DFT results

Within transition-state theory on r2SCAN+rVV10, the reaction O-H* + MoO2Cl2 → O-MoO2Cl* + HCl on hydroxylated rutile SnO2(110) (4.7 terminal and 4.7 bridging OH per nm²) (surface cell area 1.29 nm², p = 10 Pa) (remark: this method missed its lab check on sticking probabilities; sensitive to the slab's thickness) is found to have an Arrhenius activation energy referenced to the adsorbed state at 250 °C of 0.60 eV, a log10(ν / s⁻¹) of the reaction out of the adsorbed state at 250 °C of 13.3, a log10 k_fwd (k_fwd in s⁻¹, adsorbed reactant) at 250 °C of 7.6, a lg(k_rev/s⁻¹), T = 250 °C of 10.1 and a log10 of the reaction probability at 250 °C of -1.1. (cyclopentadienyl)tris(dimethylamido)zirconium adsorbed on a full inhibitor layer of aniline (bound by aniline → C6H6N* + ½ H2; 4.5 per nm²), less one molecule per cell, on bare TiN(100) (1.78 nm² cell) was studied in r2SCAN+rVV10, where its min. d(H···H) between adsorbate and inhibitor equals 2.18 Å, its Zr height of the precursor above the pristine layer's top heavy atom equals 2.8 Å and its net QTAIM (Bader) charge of the adsorbed species equals -0.01 e.